According to HSE06 ΔSCF on r2SCAN+rVV10 geometries, an N atom (bonded to 2 C and Si, and to Al of the surface) of intact adsorbed SiMe3(NMe2) on AlN(0001) with 0.75 F per top-layer Al atom (coverage 1.00 per nm²) (remark: not checked against measurements; the slab has an unscreened polarization field; a bond of the surface opens) has a shift in nitrogen 1s binding energy from its value for N bonded to 2 C and one Si in N,N-dimethyltrimethylsilylamine vapour of 1.90 eV.
At the HSE06 ΔSCF on r2SCAN+rVV10 geometries level, an N atom (bonded to 2 C, and to Hf of the surface) of intact adsorbed pyridine on fluorinated (001) surface of monoclinic HfO2 with a bridging F coverage of 7.6 nm⁻² (coverage 0.95 per nm²) (remark: not checked against measurements; one of several forms of this termination; the surface is metastable, as it has a lower form) shows a core-level N 1s binding-energy shift relative to N bonded to 2 C in gaseous pyridine of 1.06 eV.
According to r2SCAN ΔSCF, interstitial beryllium in hexagonal gallium mononitride (charge +2, atom: N with 1 Be at 1.68 Å and 4 Ga at 2.03 to 2.10 Å, 1.7 Å from the defect) (remark: such values missed their lab check) has a N 1s core-level shift (CLS) referenced to the ideal bulk crystal of 1.39 eV, an initial-state component of the nitrogen 1s XPS chemical shift, referenced to the defect-free host of 1.44 eV and a screening contribution to the N 1s binding-energy shift with respect to the pristine crystal of -0.05 eV.
According to PBEsol ΔSCF on HSE06 geometries, an N atom (bonded to 3 Ga at 1.87 to 1.88 Å; 3.6 Å from the defect's centre; 0.8 Å into the GaN from the interface at the N face (000-1) of GaN) at a Si dangling bond (backed by three N) (charge 0; spin moment 1 μB; 1.0 Å into the amorphous Si3N4 from the interface at the N face (000-1) of GaN) in a stack of Si3N4/GaN stack with interfaces on the polar GaN faces (remark: atoms' shifts narrowly missed their lab check; one small model of the interface; the mean of any spin-split line) has a N 1s binding energy minus its average over interior sites of the GaN without the defect of -0.82 eV.
At the HSE06 ΔSCF level, an N atom (bonded to 3 Si at 1.72 to 1.73 Å; 4.5 Å from the defect's centre; 1.0 Å into the amorphous SiO2 from the interface at the Si face (0001) of 4H-SiC) at an O vacancy (charge 0; 3.9 Å into the amorphous SiO2 from the interface at the Si face (0001) of 4H-SiC) in a stack of nitrided SiO2 on the (0001) and (000-1) faces of 4H-SiC (remark: atoms' shifts narrowly missed their lab check; one small model of the interface) shows a N 1s core-level shift relative to the same atom in the defect-free structure of -0.03 eV.
According to r2SCAN ΔSCF on r2SCAN+rVV10 geometries, an N atom (in C6H18AlN3; bonded to 2 C and Al; one of 2 alike) of reacted Al(NMe2)3 (inserted into a surface Ge-Si bond) on dimerized (100) surface of Si0.5Ge0.5 with (2×1) periodicity and one hydrogen atom adsorbed on each dimer atom (coverage 0.82 per nm²) (remark: not checked against measurements; one random arrangement of the alloy; other products may be lower) has a N 1s ΔBE vs. N bonded to 2 C and Al in the gas-phase TDMAA monomer of -1.36 eV, an initial-state part of the N 1s shift (relative to N bonded to 2 C and Al in gaseous Al(NMe2)3) of -0.05 eV and a final-state (screening) part of the N 1s shift (relative to N bonded to 2 C and Al in gaseous Al(NMe2)3) of -1.31 eV.
At the PBEsol ΔSCF on r2SCAN+rVV10 geometries level, an N atom (bonded to 2 H and N) of intact adsorbed N2H4 on clean Ge(100)-p(2×2) surface with asymmetric dimers (coverage 0.78 per nm²) (remark: not checked against measurements; less sure, as electrons probably drifted into a level that the hole pulls down) shows a chemical shift ΔEb of the nitrogen 1s binding energy relative to nitrogen bonded to 2 hydrogen atoms and to nitrogen in N2H4 vapour of -0.79 eV.
According to HSE06 ΔSCF, an N atom (bonded to 1 Si at 1.77 Å and 3 Ga at 1.98 to 2.04 Å; bonded to the added Si; 1.4 Å into the GaN from the interface at the Ga face (0001) of GaN) at a Ga dangling bond (backed by three N) with Si in place of the Ga (charge +1; spin moment 1 μB; 0.8 Å into the GaN from the interface at the Ga face (0001) of GaN) in a stack of SiO2/GaN stack with interfaces on the polar GaN faces (remark: atoms' shifts narrowly missed their lab check; one small model of the interface; the mean of any spin-split line) has a N 1s binding energy minus its average over interior sites of the GaN without the defect of 0.65 eV.
According to HSE06 ΔSCF on r2SCAN+rVV10 geometries, an N atom (bonded to 2 C and Hf, and to Ga of the surface) of intact adsorbed HfCp(NMe2)3 on pristine surface of amorphous InGaZnO4 (coverage 0.86 per nm²) (remark: not checked against measurements; one small patch, and a learned potential made the glass) has a N 1s binding-energy shift relative to gas-phase HfCp(NMe2)3 (N bonded to 2 C and Hf), averaged over 3 atoms of this kind of 1.37 eV.
At the r2SCAN ΔSCF on r2SCAN+rVV10 geometries level, an N atom (in C12H29N3Ta; bonded to C and Ta) of the adsorbed product of the step O-H* + Ta(NtBu)(NEt2)3 → O-Ta(NtBu)(NEt2)2* + HNEt2 on hydroxylated α-Al2O3(0001), with 15.3 bridging OH per nm² (coverage 0.73 per nm²) (remark: not checked against measurements; the product may have lower forms) shows a core-level N 1s binding-energy shift (relative to N bonded to C and Ta in gaseous Ta(NtBu)(NEt2)3) of -1.24 eV, an initial-state part of the N 1s shift (relative to N bonded to C and Ta in gaseous Ta(NtBu)(NEt2)3) of -0.50 eV and a final-state (screening) part of the N 1s shift (relative to N bonded to C and Ta in gaseous Ta(NtBu)(NEt2)3) of -0.74 eV.
According to HSE06 ΔSCF, an N atom (bonded to 1 H at 1.01 Å and 2 Si at 1.71 to 1.75 Å; 5.1 Å from the defect's centre; 2.9 Å into the amorphous Si3N4 from the other interface) at an N vacancy (charge -1; 5.8 Å into the amorphous Si3N4 from the interface) in a stack of SiO2 on Si3N4 (remark: atoms' shifts narrowly missed their lab check; one small model of the interface; a lower structure may be missing) has a core-level shift (CLS) of N 1s from its mean binding energy inside the pristine (defect-free) amorphous Si3N4 of 0.22 eV.
At the PBEsol ΔSCF on r2SCAN+rVV10 geometries level, an N atom (in C4H12NSi; bonded to 2 C and Si) of the adsorbed product of the step O-H* + SiH2(NEt2)2 → O-SiH2(NEt2)* + HNEt2 on hydroxylated anatase TiO2(001), with 4.7 terminal OH per nm² (coverage 0.78 per nm²) (remark: not checked against measurements; the real surface's full reconstruction is left out; the product may have lower forms) shows a N 1s core-level BE shift referenced to N bonded to 2 C and Si in the isolated BDEAS precursor of -0.22 eV.
At the PBEsol ΔSCF on r2SCAN+rVV10 geometries level, an N atom (in C12H31MoN4; bonded to 2 C and Mo; accepting an H bond from O) of reacted Mo(NtBu)2(NMe2)2 (turned into C12H31MoN4 (with H from the slab, on O)) on Si(100)-(2×1), with one OH and one H on each dimer, and every OH on the same side of the row (coverage 0.42 per nm²) (remark: not checked against measurements; the surface is metastable, as it has a lower form; other products may be lower) shows a N 1s core-level shift (CLS) vs. N bonded to 2 C and Mo in gas-phase Mo(NtBu)2(NMe2)2 of -0.75 eV.
According to r2SCAN ΔSCF on r2SCAN+rVV10 geometries, an N atom (bonded to 2 C and Hf, and to Si of the surface; one of 2 alike) of intact adsorbed Hf(NEtMe)4 on clean (010) face of orthorhombic NiSi (Pnma, shortest axis b) (coverage 0.44 per nm²) (remark: not checked against measurements; the thin slab distorts; the surface is metastable, as it has a lower form) has a core-level N 1s binding-energy shift (relative to N bonded to 2 C and Hf in gaseous Hf(NEtMe)4, after adding the adsorbate-free surface's work function) of 1.39 eV, an initial-state part of the N 1s shift (relative to N bonded to 2 C and Hf in gaseous Hf(NEtMe)4, after adding the adsorbate-free surface's work function) of 3.42 eV and a final-state (screening) part of the N 1s shift (relative to N bonded to 2 C and Hf in gaseous Hf(NEtMe)4, after adding the adsorbate-free surface's work function) of -2.03 eV.
At the HSE06 ΔSCF level, an N atom (bonded to 3 Al at 1.81 to 1.82 Å; 0.0 Å from the defect's centre; 1.3 Å into the Al0.25Ga0.75N from the interface at the N face (000-1) of Al0.25Ga0.75N) at an N dangling bond (backed by three Al) (charge -1; 1.3 Å into the Al0.25Ga0.75N from the interface at the N face (000-1) of Al0.25Ga0.75N) in a stack of Al2O3/Al0.25Ga0.75N(0001) interface (remark: atoms' shifts narrowly missed their lab check; one small model of the interface; the glass has partly ordered) shows a N 1s binding energy minus its average over interior sites of the Al0.25Ga0.75N without the defect of -2.15 eV.
According to RPBE ΔSCF on r2SCAN+rVV10 geometries, an N atom (bonded to 2 C and Ta, and to Mo of the surface; one of 3 alike) of intact adsorbed Ta(NMe2)5 on clean Mo(110) (coverage 0.89 per nm²) (remark: not checked against measurements; partly dissociated, with a bond stretched by over 18%; at best metastable, as a reacted form is lower) has a core-level N 1s binding-energy shift (relative to N bonded to 2 C and Ta in gaseous Ta(NMe2)5, a mean over 5 such atoms, after adding the adsorbate-free surface's work function) of 0.17 eV.